Na₂AuF in #166 / r²SCAN (remark: doubtful) / lattice constant c: 22.71 Å